{"compound": "AgTaSe2S", "space_group": "Cmc21, no. 36", "method": "PBEsol", "ΔEf [eV per atom]": -0.59}
{"compound": "(110)-oriented Ti4AuZn surface", "space_group": "P4/mmm, no. 123", "system": "6.4 Å slab", "method": "r2SCAN+SOC", "D(E) averaged from about 0.2 eV below to about 0.2 eV above EF [states/eV per atom]": 1.498}
{"compound": "Ba2ScPd4Sb3", "space_group": "P-4m2, no. 115", "system": "neutral Sb vacancy (4-fold site), cell size N_atoms = 30", "method": "HSE06", "D(E) averaged from about 0.4 eV below to about 0.4 eV above EF [states/eV per atom]": 0.477}
{"compound": "RbNiBr3 (rubidium nickel tribromide)", "space_group": "P63/mmc, no. 194", "system": "(11-20) face, 14.5 Å slab", "method": "HSEsol", "remark": "not the ground state", "CBM depth below vacuum [eV]": 3.79}
{"compound": "ordered GeMgSe0.5STe0.5", "space_group": "Cm, no. 8", "method": "B3LYP", "calculated band gap [eV]": 1.63}
{"compound": "KLiSO4", "space_group": "P31c", "method": "HSE06", "calculated largest energy gap near the Fermi level [eV]": 7.191, "calculated energy gap between occupied and unoccupied states [eV]": 7.191}
{"compound": "CsTlZn2Sb2", "space_group": "P-3m1, no. 164", "method": "r2SCAN", "average volume per atom [Å³/atom]": 32.9}
{"compound": "BiRuF6", "space_group": "R-3, no. 148", "system": "Sn on the Ru site, 1 out of 4", "method": "HSE06", "remark": "doubtful: it includes the strain energy of another functional's geometry", "energy of substitution [eV]": -1.02}
{"compound": "TiCoSi", "space_group": "P-62m, no. 189", "system": "Mg on the Ti site, dopant: Mg, 11.1%", "method": "PBEsol", "D(E) averaged from about 0.4 eV below to about 0.4 eV above EF [states/eV per atom]": 0.697}
{"compound": "BaRh2Sb", "space_group": "R-3m", "method": "PET-OMat-S (machine-learned potential)", "average volume per atom [Å³/atom]": 25.2}
{"compound": "Mn2AgSnSe4", "space_group": "I-42m, no. 121", "system": "neutral Mn vacancy, cell size N_atoms = 32", "method": "PBEsol+DMFT", "maximum PM-phase persistent d-shell moment [μ_B]": 4.385, "largest unscreened (instantaneous) d-shell local moment [μ_B]": 4.437}
{"compound": "Pt3In8Ga", "space_group": "Pm-3m, no. 221", "method": "r2SCAN", "cell parameter a [angstrom]": 6.448}
{"compound": "Ti6CO2", "space_group": "P-31m, no. 162", "system": "N on the O site, 1 out of 6", "method": "PBEsol", "D(E) averaged from about 0.4 eV below to about 0.4 eV above EF [states/eV per atom]": 0.840}
{"compound": "MoVS3Te", "space_group": "P-6m2, no. 187", "system": "Re on the Mo site (next to 6 S), 1 out of 6", "method": "PBEsol", "D(E) averaged from about 0.4 eV below to about 0.4 eV above EF [states/eV per atom]": 0.560, "total magnetization of the cell [μ_B]": 0.000, "largest single-site spin moment (m_max) [μ_B]": 0.000}
{"compound": "Ge9C", "space_group": "R3m, no. 160", "method": "GFN1-xTB (tight binding)", "D(E) averaged from about 0.4 eV below to about 0.4 eV above EF [states/eV per atom]": 0.132}
{"compound": "Ca3ZnCd3", "space_group": "Imm2", "method": "PBEsol", "average volume per atom [Å³/atom]": 26.0}
{"compound": "(001)-oriented ScSe2 surface", "space_group": "C2/m, no. 12", "system": "5.2 Å slab", "method": "PBEsol", "γ_surf [J/m²]": 0.24}
{"compound": "Y7RuO12", "space_group": "P-1", "system": "far pair", "method": "r2SCAN+rVV10", "total magnetization of the cell [μ_B]": 2, "largest single-site spin moment (m_max) [μ_B]": 0.878}
{"compound": "Au6Sn2Bi", "space_group": "C2/c", "method": "HSE06", "D(E) averaged from about 0.4 eV below to about 0.4 eV above EF [states/eV per atom]": 0.318}
{"compound": "ordered BeHg0.5Zn0.5Se0.5Te1.5", "space_group": "Pmm2, no. 25", "method": "PBEsol", "ΔEf [eV per atom]": -0.33}
{"compound": "ordered Hf0.8Zr0.2S1.6Te0.4", "space_group": "C2/m, no. 12", "method": "vdW-DF2", "remark": "doubtful: it includes the strain energy of another functional's geometry", "ΔEf [eV per atom]": -1.58}
{"compound": "SnSi6C7", "space_group": "R3, no. 146", "system": "neutral interstitial C, cell size N_atoms = 28", "method": "WC", "total magnetization of the cell [μ_B]": 2, "largest single-site spin moment (m_max) [μ_B]": 0.234}
{"compound": "(311)-oriented L12 Pt3Ag surface", "system": "3.6 Å slab", "method": "r2SCAN", "WF [eV]": 5.08}
{"compound": "Li2ThBr6", "space_group": "P-31m, no. 162", "method": "MACE-MPA-0+D3(BJ) (machine-learned potential)", "average volume per atom [Å³/atom]": 29.2}